1. SrLaScSiO6 [F-43m]: r2SCAN density ρ 5.74 g/cm3, energy relative to the most stable decomposition products 85 meV atom⁻¹, atomization energy per atom 6.64 eV atom⁻¹
2. LuAl intermetallic [Pm-3m, no. 221]: r2SCAN mean atomic volume 21.3 Å³/atom